First-principles data

With r2SCAN, we obtain for NiCa2N2 (space group #139) a shear modulus of elasticity of 53.6 GPa, an elastic modulus of 135 GPa, a Poisson ratio (ν) of 0.26, a ρ of 3.62 g/cm3, a bulk modulus of elasticity of 91.5 GPa and a universal anisotropy of 0.52.
Calculations on CaAl2Te4 (space group Cccm) with r2SCAN+rVV10 yield a modulus of the aluminum nuclear quadrupole coupling e²Qq/h of 1.64 MHz and a position of the highest-frequency peak in the aluminum NQR spectrum of 0.459 MHz.
Calculations on ZnAu6Ag2 (space group #136) with r2SCAN yield an interband part of Im ε(ω) at a photon energy of 3 eV of 7.3 and an interband part of Im ε(ω) at a photon energy of 5 eV of 4.4.
Calculations on CuIrRhTi (space group #47) with r2SCAN yield a Ti-3d N(E_F) per eV per Ti atom of 0.33, a Rh-4d N(E_F) per eV per Rh atom of 1.05, an Ir-5d N(E_F) per eV per Ir atom of 1.09 and a Cu-3d N(E_F) per eV per Cu atom of 0.45.